Relaxed structures from a DFT study of the reaction (CH3)2NNH2* → N(CH3)2* + NH2* on Ir(111) precovered with 2.9 CH2CHCH2 per nm²

They can include metastable forms and reference structures, such as a clean host or a free molecule. Learned potentials proposed many of the starting structures, and made any amorphous part.

A slab (C9H15Ir96), relaxed in rev-vdW-DF2 with the first 64 atoms held:
120
Lattice="10.9144 0 0 -5.4572 9.4522 0 0 0 27.5" pbc="T T F"
Ir 1.364 0.788 6
Ir 4.093 0.788 6
Ir 6.822 0.788 6
Ir 9.55 0.788 6
Ir 0 3.151 6
Ir 2.729 3.151 6
Ir 5.457 3.151 6
Ir 8.186 3.151 6
Ir -1.364 5.514 6
Ir 1.364 5.514 6
Ir 4.093 5.514 6
Ir 6.822 5.514 6
Ir -2.729 7.877 6
Ir 0 7.877 6
Ir 2.729 7.877 6
Ir 5.457 7.877 6
Ir 0 0 8.228
Ir 2.729 0 8.228
Ir 5.457 0 8.228
Ir 8.186 0 8.228
Ir -1.364 2.363 8.228
Ir 1.364 2.363 8.228
Ir 4.093 2.363 8.228
Ir 6.822 2.363 8.228
Ir -2.729 4.726 8.228
Ir 0 4.726 8.228
Ir 2.729 4.726 8.228
Ir 5.457 4.726 8.228
Ir -4.093 7.089 8.228
Ir -1.364 7.089 8.228
Ir 1.364 7.089 8.228
Ir 4.093 7.089 8.228
Ir 0 1.575 10.456
Ir 2.729 1.575 10.456
Ir 5.457 1.575 10.456
Ir 8.186 1.575 10.456
Ir -1.364 3.938 10.456
Ir 1.364 3.938 10.456
Ir 4.093 3.938 10.456
Ir 6.822 3.938 10.456
Ir -2.729 6.301 10.456
Ir 0 6.301 10.456
Ir 2.729 6.301 10.456
Ir 5.457 6.301 10.456
Ir -4.093 8.665 10.456
Ir -1.364 8.665 10.456
Ir 1.364 8.665 10.456
Ir 4.093 8.665 10.456
Ir 1.364 0.788 12.684
Ir 4.093 0.788 12.684
Ir 6.822 0.788 12.684
Ir 9.55 0.788 12.684
Ir 0 3.151 12.684
Ir 2.729 3.151 12.684
Ir 5.457 3.151 12.684
Ir 8.186 3.151 12.684
Ir -1.364 5.514 12.684
Ir 1.364 5.514 12.684
Ir 4.093 5.514 12.684
Ir 6.822 5.514 12.684
Ir -2.729 7.877 12.684
Ir 0 7.877 12.684
Ir 2.729 7.877 12.684
Ir 5.457 7.877 12.684
Ir 0.007 0.014 14.898
Ir 2.743 0.006 14.914
Ir 5.468 0.006 14.933
Ir 8.179 0.004 14.922
Ir 4.1 2.349 14.918
Ir 6.827 2.346 14.928
Ir 1.373 2.357 14.922
Ir 9.555 2.352 14.909
Ir 0.014 4.72 14.909
Ir 2.723 4.713 14.902
Ir 5.461 4.703 14.892
Ir 8.191 4.71 14.892
Ir -4.081 7.089 14.885
Ir -1.341 7.095 14.928
Ir 1.362 7.105 14.909
Ir 4.091 7.091 14.902
Ir -1.374 3.963 17.033
Ir 4.074 3.961 17.049
Ir -4.107 8.614 17.049
Ir 2.733 1.534 17.146
Ir 1.353 3.94 17.145
Ir -2.748 6.284 17.067
Ir 0.036 6.271 17.139
Ir 2.776 6.307 17.058
Ir 5.471 6.291 17.072
Ir 4.102 8.65 17.073
Ir -1.375 8.654 17.139
Ir 0.019 1.566 17.167
Ir 5.436 1.616 17.153
Ir 8.235 1.578 17.161
Ir 6.838 3.948 17.178
Ir 1.346 8.654 17.185
C 2.12 1.332 19.179
C 0.794 2.003 19.163
C 8.087 2.183 19.201
C 5.621 2.288 19.182
C 6.886 3.068 19.165
C 0.917 3.486 19.184
C 0.55 6.643 19.179
C 0.48 8.124 19.173
C -0.934 8.588 19.205
H 2.067 0.277 19.483
H 8.997 2.699 19.535
H 4.749 2.885 19.491
H 0.003 3.999 19.513
H 1.534 6.24 19.459
H -1.617 7.847 19.649
H 4.358 0.117 19.652
H 7.948 1.255 19.782
H 5.692 1.375 19.793
H 0.009 1.555 19.797
H 2.884 1.863 19.775
H 1.783 3.857 19.76
H 6.924 3.972 19.796
H -0.248 6.157 19.765
H 1.213 8.67 19.795
